harmonic transition-state theory on rev-vdW-DF2 predicts that the reaction CHCHCH* → C2H2* + CH* on Rh(100) (remark: this method missed its lab check on barriers) has a log10(kf/s⁻¹) at 200 °C of 4.7, a log10(kf/s⁻¹) at 300 °C of 6.2, a log10(kf/s⁻¹) at 400 °C of 7.3 and a 300 °C reverse rate constant per site at unit coverages, log10(k/s⁻¹) of -0.9.
harmonic transition-state theory on rev-vdW-DF2 gives the reaction Ni(CH2CHCH2)(Cp)* → Ni(cyclo[CCHCHCHCH])(CH2CHCH2)* + H* on Al/Ni-terminated NiAl(110) precovered with 3.0 (Cp) per nm² (slab area 1.64 × 10⁻¹⁴ cm² per cell) (remark: this method missed its lab check on clean surfaces' barriers; may be too fast, as any rise to the separated fragments isn't counted) a log10(kf/s⁻¹) at 200 °C of -4.2, a log10(kf/s⁻¹) at 300 °C of -1.4, a log10(kf/s⁻¹) at 400 °C of 0.6 and a common logarithm of the reaction probability per surface collision from the gas phase at 300 °C, layer blocking not included of -14.3.
harmonic transition-state theory on RPBE//rev-vdW-DF2 gives the reaction SiH2I2* → SiHI2* + H* on Ni/Si-terminated NiSi(111) precovered with 5.2 I per nm² (1.16 nm² cell) (remark: it may split as it lands; the layer rearranges into a higher form than its reference, and a lower one may exist; the reactant is unbound in this method, so this means little) a log10(kf/s⁻¹) at 200 °C of -5.1, a log10(kf/s⁻¹) at 300 °C of -2.1 and a log10(kf/s⁻¹) at 400 °C of 0.1.
harmonic transition-state theory on rev-vdW-DF2 gives the surface reaction H2(ads) + F(ads) → HF(ads) + H(ads) on Ir(211) bearing 14.6 preadsorbed F per nm² (slab area 1.09 × 10⁻¹⁴ cm² per cell) (remark: this method missed its lab check on clean surfaces' barriers; the layer rearranges into a higher form than its reference, and a lower one may exist; the layer has a lower arrangement that the search missed; a lower minimum lies just before the saddle) a log10 k_fwd (s⁻¹ per site, unit coverages) at 200 °C of 10.0, a log10 k_fwd (s⁻¹ per site, unit coverages) at 300 °C of 9.8 and a log10 k_fwd (s⁻¹ per site, unit coverages) at 400 °C of 9.7.
harmonic transition-state theory on optB88-vdW//rev-vdW-DF2 gives the reaction SiH2Cl2* → SiH2Cl* + Cl* on Si-terminated Mo3Si(110) precovered with 7.4 Br per nm² (1.35 nm² cell) (remark: the same calculation in rev-vdW-DF2 missed its lab check on clean surfaces' barriers) a log10(kf/s⁻¹) at 200 °C of -15.8, a log10(kf/s⁻¹) at 300 °C of -11.1, a log10(kf/s⁻¹) at 400 °C of -7.8, a 300 °C reverse rate constant per site at unit coverages, log10(k/s⁻¹) of 3.8 and a common logarithm of the reaction probability per surface collision from the gas phase at 300 °C, layer blocking not included of -23.8.
harmonic transition-state theory on r²SCAN+rVV10//rev-vdW-DF2 gives the reaction C6H6* → cyclo[CCHCHCHCHCH]* + H* on Mo/Si-terminated tetragonal MoSi2(110) (remark: the same calculation in rev-vdW-DF2 missed its lab check on barriers) a log10(kf/s⁻¹) at 200 °C of 5.1, a log10(kf/s⁻¹) at 300 °C of 6.2, a log10(kf/s⁻¹) at 400 °C of 7.0, a 300 °C reverse rate constant per site at unit coverages, log10(k/s⁻¹) of 6.4 and a log10 of the reaction probability per incident gas molecule at 300 °C of -2.5.
harmonic transition-state theory on optB88-vdW//rev-vdW-DF2 gives *MoO2I2 → *MoOI2 + *O on CH3*-precovered Mo(321), 7.2 CH3* nm⁻² (slab area 1.11 × 10⁻¹⁴ cm² per cell) (remark: the same calculation in rev-vdW-DF2 missed its lab check on clean surfaces' barriers; the layer rearranges into a higher form than its reference, and a lower one may exist; the saddle has no imaginary mode on a rigid slab; the search may have missed a lower arrangement of the layer; may be too fast, as any rise to the separated fragments isn't counted) a log10(kf/s⁻¹) at 200 °C of 6.2, a log10(kf/s⁻¹) at 300 °C of 7.3 and a log10(kf/s⁻¹) at 400 °C of 8.0.
harmonic transition-state theory on r²SCAN+rVV10//rev-vdW-DF2 predicts that the reaction Mo(CH3C(CH2)(CH3)N)((CH3)3CN)(N(CH3)2)2* → Mo((CH3)3CN)(N(CH3)2)2* + CH3C(CH2)(CH3)N* on Si-terminated Mo5Si3(110) (remark: the same calculation in rev-vdW-DF2 missed its lab check on barriers) has a log10(kf/s⁻¹) at 200 °C of 3.4, a log10(kf/s⁻¹) at 300 °C of 5.5, a log10(kf/s⁻¹) at 400 °C of 7.0 and a 300 °C reverse rate constant per site at unit coverages, log10(k/s⁻¹) of -6.2.
harmonic transition-state theory on optB88-vdW//rev-vdW-DF2 gives the reaction Ru(cyclo[C(CHCH3)CHCHCHCH])(EtCp)* → Ru(EtCp)* + cyclo[C(CHCH3)CHCHCHCH]* on Ru(10-11) (remark: the same calculation in rev-vdW-DF2 missed its lab check on barriers; an adsorbate's ring lies on the surface, and has nearly left its metal; close to its periodic image, so may depend on the cell's size; no saddle, and the path may rise further) a log10(kf/s⁻¹) at 200 °C of 1.0, a log10(kf/s⁻¹) at 300 °C of 3.3 and a log10(kf/s⁻¹) at 400 °C of 4.8.
harmonic transition-state theory on rev-vdW-DF2 gives *RuCl2(CO)3 + *AlCl3 → *RuCl(CO)3 + *AlCl4 on the mixed Al/Ru-terminated RuAl(110) surface (remark: this method missed its lab check on barriers; a much lower path may exist) a log10 k_fwd (s⁻¹ per site, unit coverages) at 200 °C of -5.1, a log10 k_fwd (s⁻¹ per site, unit coverages) at 300 °C of -2.0, a log10 k_fwd (s⁻¹ per site, unit coverages) at 400 °C of 0.2 and a 300 °C reverse rate constant per site at unit coverages, log10(k/s⁻¹) of -3.0.
harmonic transition-state theory on RPBE//rev-vdW-DF2 predicts that the reaction H2* → 2 H* on Al/Cu-terminated θ-CuAl2(101) (remark: only an estimate, as no saddle converged) has a log10(kf/s⁻¹) at 200 °C of 2.0, a log10(kf/s⁻¹) at 300 °C of 3.3, a log10(kf/s⁻¹) at 400 °C of 4.3, a 300 °C reverse rate constant per site at unit coverages, log10(k/s⁻¹) of 3.6 and a log10 of the reaction probability per incident gas molecule at 300 °C of -8.6.
harmonic transition-state theory on optB88-vdW//rev-vdW-DF2 predicts that the reaction Ti(C6H6)* → Ti* + C6H6* on Si/Ti-terminated C54-TiSi2(131) (axes a < b < c) (remark: the same calculation in rev-vdW-DF2 missed its lab check on barriers; a much lower path may exist; only an estimate, as no saddle converged) has a log10(kf/s⁻¹) at 200 °C of -3.6, a log10(kf/s⁻¹) at 300 °C of -0.6, a log10(kf/s⁻¹) at 400 °C of 1.5 and a 300 °C reverse rate constant per site at unit coverages, log10(k/s⁻¹) of 8.4.
harmonic transition-state theory on rev-vdW-DF2 predicts that the reaction SiHBr2* → SiHBr* + Br* on Si-terminated HfSi(210) (axes b < c < a) (remark: this method missed its lab check on barriers) has a log10(kf/s⁻¹) at 200 °C of 12.0, a log10(kf/s⁻¹) at 300 °C of 12.1, a log10(kf/s⁻¹) at 400 °C of 12.2 and a 300 °C reverse rate constant per site at unit coverages, log10(k/s⁻¹) of 9.4.
harmonic transition-state theory on RPBE//rev-vdW-DF2 gives the Al(CH3)ClI* → Al(CH3)I* + Cl* step on a η2-CuAl(001) slab with Al/Cu termination, Miller indices referred to axes b < c < a a log10(kf/s⁻¹) at 200 °C of 8.7, a log10(kf/s⁻¹) at 300 °C of 9.5, a log10(kf/s⁻¹) at 400 °C of 10.0, a 300 °C reverse rate constant per site at unit coverages, log10(k/s⁻¹) of 10.1 and a log10 of the reaction probability per incident gas molecule at 300 °C of 0.0.
harmonic transition-state theory on rev-vdW-DF2 gives the reaction Hf(NH2)CpCl* → Hf(NH2)(Cp)* + Cl* on Hf/N-terminated HfN(100) (remark: this method missed its lab check on barriers) a log10(kf/s⁻¹) at 200 °C of 7.4, a log10(kf/s⁻¹) at 300 °C of 8.3, a log10(kf/s⁻¹) at 400 °C of 8.9 and a 300 °C reverse rate constant per site at unit coverages, log10(k/s⁻¹) of 9.1.
harmonic transition-state theory on optB88-vdW//rev-vdW-DF2 gives the reaction Al(N(CH3)2)(iPr-amd)* → Al(iPr-amd)* + N(CH3)2* on Al-terminated Ni2Al3(10-11) (iPr-amd: N,N'-diisopropylacetamidinate) (remark: the same calculation in rev-vdW-DF2 missed its lab check on barriers) a log10(kf/s⁻¹) at 200 °C of 4.7, a log10(kf/s⁻¹) at 300 °C of 6.1, a log10(kf/s⁻¹) at 400 °C of 7.0 and a 300 °C reverse rate constant per site at unit coverages, log10(k/s⁻¹) of 6.3.
harmonic transition-state theory on optB88-vdW//rev-vdW-DF2 gives the reaction Co(acac)3* → Co(acac)2* + acac* on Si-terminated CoSi2(111) precovered with 16.1 Si per nm² (1.49 nm² cell, acac: acetylacetonate) (remark: the same calculation in rev-vdW-DF2 missed its lab check on clean surfaces' barriers; the barrier may be far too high, as the path may not begin at the reactant's lowest pose; DFT didn't follow the whole path; may be too fast, as any rise to the separated fragments isn't counted) a log10(kf/s⁻¹) at 200 °C of -3.3, a log10(kf/s⁻¹) at 300 °C of 0.1, a log10(kf/s⁻¹) at 400 °C of 2.5 and a log10 of the reaction probability per incident gas molecule at 300 °C of -5.0.